First-principles data

r2SCAN+rVV10 run on one Ta atom on suspended single-layer 1T-TiS2 with a closest-spaced pair of V_S, one per face, relaxed adsorption geometry (remark: the spin state depends on the k-mesh) finished: atomic moment of tantalum by Hirshfeld analysis = 0.05 μB, total magnetic moment = 0.01 μB
r2SCAN+rVV10 run on lone Ta atom on a substrate-free pristine 1T-ZrS2 single layer, at the energy maximum along the penetration reaction coordinate (remark: the spin state depends on the k-mesh) finished: atomic moment of tantalum by Hirshfeld analysis = 0.06 μB, total magnetic moment = 1 μB